First-principles data

Q: What does r2SCAN+rVV10//rev-vdW-DF2 give for MoOCl4(ads) → MoOCl3(ads) + Cl(ads) on Mo(321) at a Si precoverage of 5.4 nm⁻² (supercell area of 1.11 nm²) (remark: the same calculation in rev-vdW-DF2 missed its lab check on clean surfaces' barriers; further bonds break past the saddle)?
A: The energy of the activated complex relative to the reactant in the gas phase is -4.64 eV and the change in transition-state energy from the clean surface, with both energies relative to the gas is 2.89 eV.